DFT results

compound & symmetry & system & functional & remark & work function φ [eV] & expt. \\
\hline
Ag & - & slab cut parallel to the (111) plane, thickness t ≈ 10 Å & r2SCAN & - & 4.42 & - \\
HfSe$_2$TaTe$_2$ & No. 6 & 2D sheet, 1L & rev-vdW-DF2 & doubtful & 4.56 & - \\
C$_2$CrMo$_3$N$_2$ (11$\bar{2}$0) & No. 187 & 5.6 Å thin film & PBEsol & doubtful & 4.19 & - \\
YCl & - & Te substituting for Cl in a sheet, 1 in 18 & AM05 & doubtful & 4.49 & - \\
MnP-type NiSi & Pnma & (001) surface, 8.3 Å film & PBEsol & - & 4.51 & NiSi (Pnma): work function 4.7 eV \\
WMo2Si6 & - & (001) film, about 10 Å thick ({100} on the underlying tetragonal axes), with Ti for the outermost Mo & AM05 & - & 4.04 & - \\
platinum palladium silicide PtPdSi$_2$ & No. 26 & (010)-oriented surface, 12.0 Å thin film & PBE & - & 4.65 & - \\
trirutile Fe$_2$O$_6$Te (001) & - & 13.4 Å thin film & PBE & not the ground state & 5.36 & - \\
CGeSi$_4$ (010) & No. 44 & 5.4 Å thin film & PBEsol & - & 5.11 & - \\
CuAl$_4$ intermetallic & No. 12 & (001)-oriented surface, 5.9 Å thin film & r2SCAN & - & 4.45 & - \\
GeAlAsSe & P4/mmm & (110) surface, 16.4 Å film & AM05 & - & 4.10 & - \\
MoReS4 & Cm & sheet, 1 layer & PBE & - & 4.50 & - \\
niobium iron germanide NbFe$_6$Ge$_6$ & No. 191 & (10$\bar{1}$1)-oriented surface, 3.8 Å thin film & PBE & - & 4.54 & - \\
hafnium molybdenum arsenide HfMoAs$_4$ & No. 8 & (010)-oriented surface, 5.0 Å thin film & r2SCAN & - & 4.23 & - \\
epsilon-Ag$_3$Sn (100) & No. 59 & 4.8 Å thin film & r2SCAN & - & 4.34 & - \\
calcium germanide CaGe & - & slab cut parallel to the (001) plane, ca. 8 Å thick, outermost calcium exchanged for lanthanum & PBEsol+U & - & 2.66 & - \\
tungsten aluminum nitride WAlN$_2$ & No. 156 & (11$\bar{2}$0)-oriented surface, 4.5 Å thin film & vdW-DF-C09 & - & 3.47 & - \\
BiSbSe$_3$ & - & I incorporated on the Se sublattice (I$_{\mathrm{Se}}$) (next to 3 Sb) in a sheet, 1 out of 21 & PBEsol & doubtful & 4.28 & - \\
lead iodide PbI$_2$ & - & Bi incorporated on the Pb sublattice (Bi$_{\mathrm{Pb}}$) in a sheet, 1 out of 12 & PBEsol & - & 3.95 & - \\
TaS & P-6m2 & (11-20) surface, 6.5 Å film & PBE & - & 3.96 & - \\
ScAu$_3$ intermetallic & No. 194 & (0001)-oriented surface, 4.8 Å thin film & LDA & - & 4.85 & - \\
MoSi2-type AlCr$_2$ (100) & - & 4.4 Å thin film & PBEsol & doubtful & 4.08 & - \\
Cl$_6$Rb$_2$Sb (111) & No. 225 & 17.5 Å thin film & optB88-vdW & - & 5.51 & - \\
C54 Si$_2$Ti (100) & - & 8.4 Å thin film & RPBE & - & 3.84 & Si2Ti (Fddd): work function 3.95 eV \\
HfZrSe2Te2 & Pm & sheet, 1 layer & LDA & - & 5.09 & - \\
NbS$_2$Se$_2$W & No. 8 & 2D sheet, 2-layer slab & PBE+D3(BJ) & - & 5.66 & - \\
MoCr2Si6 & C222 & (001) surface, 6.4 Å film & PBE+rVV10L & doubtful & 4.44 & - \\
Pt$_4$Pd intermetallic & No. 12 & (100)-oriented surface, 4.0 Å thin film & r2SCAN & - & 5.70 & - \\
titanium tungsten telluride TiWTe$_8$ & No. 89 & (100)-oriented surface, 12.9 Å thin film & PBEsol & - & 4.77 & - \\
S$_2$Se$_2$SnZr & No. 10 & 2D sheet, 2-layer slab & PBE+rVV10L & - & 6.12 & - \\
BaSrCa$_8$ intermetallic & No. 83 & (110)-oriented surface, 12.4 Å thin film & LDA & - & 1.60 & - \\
HfZrCN & R3m & (11-20) surface, 4.9 Å film & r2SCAN & - & 3.23 & - \\